DFT results

| Formula | Symmetry | System | Method | Remark | Result |
|---|---|---|---|---|---|
| MeSH adsorbed on bare cubic TaN(100), distorted | - | molecularly adsorbed at 0.65 per nm² | RPBE | the thin slab distorts; the surface is metastable, as it has a lower form | shortest bond from adsorbate S to surface Ta 2.71 Å |
| gas-phase dissociative ionization e⁻ + AlMe(OH)2 → Al(OH)2 + CH3⁺ + 2 e⁻ | - | - | PBE0-D3(BJ)//ωB97X-D3(BJ) | not checked against measurements | thermochemical threshold energy at 0 K 13.44 eV |
| hydroxylated ZrO₂(1̄11) in the monoclinic phase, with 4.5 bridging OH/nm² | - | reaction O-H* + MoO2Cl2 → O-MoOCl2(OH)*, in-plane cell area 1.33 nm², pressure of the gas 10 Pa | transition-state theory on ωB97M-V//r2SCAN+rVV10 | r2SCAN+rVV10 missed its lab check on sticking probabilities; includes a rearrangement of the surface; the product can fall back, so it assumes a further step that takes 1 s; with estimated vibrations | log10 of the net rate per site in s⁻¹, ignoring competing reactions (150 °C) -4.4; log10 of the net rate per site in s⁻¹, ignoring competing reactions (250 °C) -1.5; log10 of the net rate per site in s⁻¹, ignoring competing reactions (350 °C) -1.2; log10 of the net rate per site in s⁻¹, ignoring competing reactions (450 °C) -1.1 |
| low-density amorphous InGaZnO₄ (5.53 g/cm³) | - | In atom (bonded to 4 O; to 5 O without the defect; 2.42 Å from the defect) at an O vacancy (charge 0; the missing O was bonded to 1 In, 2 Ga and 1 Zn; nearest metals Ga at 1.7 Å, Zn at 1.8 Å, In at 2.4 Å, Ga at 2.5 Å and Ga at 3.4 Å) | HSE06 on r2SCAN geometries | such values missed their lab check, which had only other elements; a learned potential made the glass | quadrupole coupling C_Q of ¹¹⁵In -179 MHz |
| amorphous Al₂O₃ surface with an F coverage of 7.2 nm⁻² | - | ligand transfer F* + Si(CH3)4 → CH3* + SiF(CH3)3, which hands CH3 to a top Al atom (originally bonded to 2 O and 2 F), cell area 1.11 nm² | r2SCAN+rVV10 | this method missed its lab check on barriers; a higher saddle may lie on the way; one patch of a glass that a learned potential made; the surface is metastable, as it has a lower form | activation barrier (from the adsorbed state) 1.44 eV; transition-state energy (relative to the separated reactants) 0.92 eV; reverse barrier (from the adsorbed products) 1.00 eV; overall barrier (largest rise from any state to a later one, desorption included) 1.44 eV |
| Si(001)-(2×1) with H on the surrounding sites and one subsurface Sb atom right under the reaction site | - | reaction Cl* + H* → HCl(g) (recombinative desorption) at the two atoms of one dimer (Si-Cl and Si-H), surface supercell of 2.36 nm² | r2SCAN+rVV10 | this method missed its lab check on barriers | activation barrier 2.02 eV; reverse barrier (from the adsorbed products) 0.09 eV; overall barrier (largest rise from any state to a later one, desorption included) 2.07 eV |
| bare TiSi₂ (001) substrate (C54 phase) | - | surface Ti atom (bonded to 8 Si, and to Cl and Zr of the adsorbate; level with the adsorbate-free surface's top heavy atom; one of 2 alike) beside intact adsorbed ZrCl4, surface concentration Γ = 0.64 nm⁻² | PBEsol ΔSCF on r2SCAN+rVV10 geometries | its lab check passed, but had no case like this; the thin slab distorts; the surface is metastable, as it has a lower form; partly dissociated, with a bond stretched by over 18%; its calibration, in a metal, may not carry over | core-level Ti 2p3/2 binding energy (from the Fermi level, calibrated to one measured line) 453.92 eV |
| gas-phase negative ion formation via e⁻ + WSCl₃ → WCl₃⁻ + S | - | - | r2SCAN-D4//ωB97X-D3(BJ) | not checked against measurements | thermochemical threshold energy at 0 K 3.44 eV |
| gaseous GaMe3(OMe2) | - | name: (dimethyl ether)trimethylgallium | B2GP-PLYP-D3(BJ)//ωB97X-D3(BJ) | not checked against measurements; the ion is at best metastable; a dipole-bound anion wouldn't show in this basis | adiabatic electron affinity (the anion is in loosely held pieces) -0.59 eV |
| Si | Fd3̄m, #227 | ordered alloy formed by replacing 1 out of every 32 Si atoms with As, I4̄3m Si₃₁As cell, zero net charge, (111)[112̄] shear deformation with all other strains free to relax | r2SCAN | - | distance between the Si-As neighbours that the load stretches most (at 38.5% shear strain) 2.512 Å; distance between the Si-As neighbours that the load stretches most (at 42% shear strain) 2.523 Å; distance between the Si-As neighbours that the load stretches most (at 45.5% shear strain) 2.530 Å |
| polar orthorhombic (Pca21) ZrO₂ with Sc on 6.25% of the cation sites and compensating vacancies on 1.56% of the O sites | - | ε = -2% (biaxial), (001) film, Zr₃₀Sc₂O₆₃ SQS supercell, uniform P reversal along the tetragonal-mediated path | r2SCAN+rVV10 | - | volume per cation site (at the transition state) 32.95 Å³; theoretical band gap (at the transition state) 4.2 eV |
| gaseous AsO2F | - | name: fluorodioxoarsenic | r2SCAN-D4//ωB97X-D3(BJ) | not checked against measurements | vertical ionization energy 12.33 eV; adiabatic ionization energy 12.09 eV; vertical electron affinity 1.36 eV; adiabatic electron affinity 3.00 eV; anion vertical detachment energy 3.89 eV |
| gas-phase dissociative electron attachment e⁻ + 4-CF3C6H4NH2 → C7H4F3⁻ (SMILES FC(F)(F)c1cc[c]cc1) + NH2 | - | parent molecule: 4-(trifluoromethyl)aniline | B2GP-PLYP-D3(BJ)//ωB97X-D3(BJ) | not checked against measurements | thermochemical threshold energy at 0 K 2.95 eV |
| amorphous In-Ga-Zn oxide (In:Ga:Zn = 2:1:3) | - | 10 O atoms (those within 4 Å of the defect) at an O vacancy (charge 0; the missing O was bonded to 2 In, 1 Ga and 1 Zn; nearest metals In at 1.9 Å, In at 2.2 Å, Ga at 2.4 Å, Zn at 3.0 Å and Zn at 3.4 Å) | r2SCAN | not checked against measurements; a learned potential made the glass; includes a lasting rearrangement of the glass | mean initial-state O 1s binding-energy shift (relative to the same atoms without the defect) 0.06 eV |
| non-crystalline Hf₂Si₂O₅N₂ | - | reaction Si-N + NH3 → Si-NH2 + H-N of one molecule with one Si-N bond, at the bond giving the lowest saddle point located | r2SCAN on r2SCAN+rVV10 geometries | barely checked against measurements; a learned potential made the glass; probably about 0.2 eV too low, to judge by coupled cluster on molecules; the search is unsure in glasses with a metal; a higher saddle may lie on the way; includes the molecule's move from another atom, where it may react more easily | activation barrier (from the molecule's lowest state beside the bond) 0.39 eV |
| H-adatom-decorated Mn_W in isolated 1L 2H-WS₂ | - | - | HSE06 | may be a broken-symmetry spin state; such sites, shapes and spins missed their lab check | net spin moment (charge +1) 1 μB; net spin moment (charge 0) 2 μB |
| unsupported (1̄11) nanosheet comprising 3 cationic layers of m-Hf₀.₅Zr₀.₅O₂ (P21/c) | - | lateral cell dimensions optimized, areas counted as cut, Hf and Zr on alternating atomic planes, nothing adsorbed | one-shot HSE06 on r2SCAN+rVV10 orbitals and geometries | this method missed its lab check; the k-mesh can miss a band edge | ionisation energy (from the bulk band edge, mean of both faces) 7.94 eV |
| In-Ga-Zn oxide (amorphous, 1:3:2 metal atomic ratio) | - | O atom (of a hydroxyl; neighbours Ga at 1.99 Å (which has 5 O), Ga at 2.00 Å (4 O), In at 2.44 Å (6 O); H at 0.970 Å; 0.97 Å from the defect) at interstitial H (charge +1; as a hydroxyl; nearest metals Ga at 2.5 Å, Ga at 2.6 Å, In at 2.9 Å, In at 3.3 Å and Zn at 3.5 Å) | r2SCAN | such values missed their lab check; a learned potential made the glass | quadrupole coupling C_Q of ¹⁷O -6.54 MHz; field-gradient asymmetry η 0.32 |
| amorphous In-Ga oxide (In:Ga = 1:1) | - | O atom (bonded to 1 In and 2 Ga at 1.89 to 2.21 Å), defect-free, quenched sample 3 | LAK on r2SCAN geometries | such values missed their lab check; a learned potential made the glass | quadrupole coupling C_Q of ¹⁷O 2.76 MHz |
| clean (110) surface of tungsten | - | reaction Mo(NtBu)2(NMe2)2 → Mo(NtBu)(NMe2)2* + NtBu* (Mo(NtBu)2(NMe2)2 = bis(tert-butylimido)bis(dimethylamido)molybdenum) at a full inhibitor layer of trimethoxy(propyl)silane (bound by Si(nPr)(OMe)3 → SiC5H13O2* + CH2O* + ½ H2; 2.0 per nm²), less one molecule per cell,, supercell area of 1.48 nm² | optB88-vdW//r2SCAN+rVV10 | not checked against measurements; a higher saddle may lie on the way; the reference layer relaxed to a lower form | transition-state energy (relative to the separated reactants) 0.20 eV; activation barrier (from the adsorbed state) 1.84 eV; shift of the transition-state energy by the inhibitor (inhibited less uninhibited surface, each at its best site) 4.69 eV |
| monoclinic HfO₂ (space group P21/c) with 25% Zr on the cation sublattice, the dopants stacked plane by plane in adjacent cation planes perpendicular to the c axis of the polar phase | - | Hf₂₄Zr₈O₆₄ cell at its equilibrium lattice parameters | r2SCAN+rVV10 | not checked against measurements | energy relative to the polar Pca21 phase -41.4 meV per formula unit |
| an isolated pair of neutral H and Re atoms | - | lowest electronic state found, relative to the separate atoms | scalar-relativistic CCSD(T) | not checked against measurements | interaction energy (0.3 Å apart) 503.0 eV; interaction energy (0.35 Å apart) 346.0 eV; interaction energy (0.4 Å apart) 245.8 eV |
| clean Si(001) 2×1 | - | reaction AsH3(g) → AsH2* + H* (dissociative adsorption; AsH2 goes to the Si atom and H to the Ge atom) at the two atoms of one dimer (bare Si and bare Ge), surface supercell of 2.36 nm² | r2SCAN+rVV10 | - | As-Si distance at the transition state (a bond that the reaction forms) 2.39 Å; H-Ge distance at the transition state (a bond that the reaction forms) 2.05 Å; As-H distance at the transition state (a bond that the reaction breaks) 1.68 Å; lower bound on the transition state's imaginary frequency 861 cm-1 |
| aqueous reaction Hf(OH)₃-OSi(OH)₃ + F⁻ (Hf–O cleavage, Hf silicate cluster model) | - | microsolvated by 3 extra waters, 1 mol/L etchant, metal binds the entering ligand first | B3LYP-D4/C-PCM | this method missed its lab check; the metal has fewer neighbors than in many solids, so may react far more easily than its film; the metal may hold too few waters; ωB97M-V's barriers on metals are below measured ones; forms with a further bridge, which can be much lower, were left out | Gibbs energy rise at 25 °C (between the two points that set ωB97M-V's barrier) 44.5 kJ/mol |
| amorphous HfO₂ with 6.7×10¹⁴ OH/cm² | - | (cyclopentadienyl)tris(dimethylamido)hafnium adsorbed on a full inhibitor layer of acetic acid (bound by AcOH + OH* → C2H3O2* + H2O; 6.7 per nm²), in-plane cell area 1.19 nm², pressure of the gas 10 Pa | transition-state theory on HSE06-D3(BJ)//r2SCAN+rVV10 | not checked against measurements; one patch of a glass that a learned potential made; with estimated vibrations | log10 of the equilibrium fractional coverage by the intact molecule, ignoring reactions (250 °C) -7.1 |
| phosphorus replacing one host atom in the outermost plane of the copper (111) surface | - | - | rev-vdW-DF2 | - | height of P above the clean surface's top atoms 0.01 Å; displacement of P from the lattice site 0.01 Å; distance from P to the nearest Cu 2.53 Å; Bader charge of P -0.48 e; largest displacement of a host atom 0.03 Å |
| free-standing α-PbO₂-type (Pbcn) SnO₂(100) slab with 6 cation layers | - | hkl relative to a 4.7 Å × 5.7 Å × 5.2 Å cell, unpassivated | one-shot HSE06 on r2SCAN+rVV10 orbitals and geometries | not checked against measurements; the k-mesh can miss a band edge | ionisation energy (mean of both faces) 9.13 eV |
| one Ir atom on a free-standing 1H-MoTe₂ sheet with an isolated Mo vacancy | - | - | HSE06+rVV10 on r2SCAN+rVV10 geometries | not checked against measurements; a trap on the path costs more to leave; leaving the opening costs more | barrier to pass through the sheet from where it lands 0.66 eV |
| gas-phase reaction TiI3 → TiI2 + I | - | - | ωB97M(2)//PBE0-D3(BJ) | - | bond dissociation enthalpy at 298 K 285.0 kJ/mol |
| (0001) surface of β-Si₃N₄ with 6.0 OH and 6.0 NH groups per square nanometre | - | reaction O-H* + HfI4 → O-HfI3* + HI, in-plane cell area 1.50 nm², pressure of the gas 10 Pa | transition-state theory on HSE06-D3(BJ)//r2SCAN+rVV10 | r2SCAN+rVV10 missed its lab check on sticking probabilities; a lower path may exist; includes a surface proton's move; the slab has a lower form | log10 of the net rate per site in s⁻¹, ignoring competing reactions (150 °C) -5.9; log10 of the net rate per site in s⁻¹, ignoring competing reactions (250 °C) -2.2; log10 of the net rate per site in s⁻¹, ignoring competing reactions (350 °C) 0.2; log10 of the net rate per site in s⁻¹, ignoring competing reactions (450 °C) 0.7 |
| amorphous In-Zn-O (In:Zn = 1:5) containing one interstitial N₂ molecule | - | at a site beside a void where it rests at charge 0 as an N2 molecule, with N bonded to Zn at 2.26 Å, and N bonded to Zn at 2.44 Å, Fermi level at the conduction band minimum, against N2 gas | r2SCAN | a learned potential made the glass; not checked against measurements; without dispersion; one site in one model; includes a lasting rearrangement of the glass | formation energy (charge 0) 1.32 eV |
| RuAl film grown by thermal ALD from successive RuF₅, Al(CH₃)₃ and H₂ exposures, in that order, on Al-terminated RuAl(100) | - | doses: 10 Pa for 2 s then 100 Pa for 10 s then 100 Pa for 10 s, with 5 s purges | a mean-field microkinetic model on optB88-vdW//rev-vdW-DF2 (worse than guessing on published processes) | this model missed its lab check; saturation is unsure, as dense layers rebuild the surface; self-limited growth, off the film's composition; not yet steady; the outcome rests on a by-product's vapour pressure, which is very unsure | net Al growth per cycle (200 °C) 0.00 atoms/nm²; net Ru growth per cycle (200 °C) 1.1 atoms/nm² |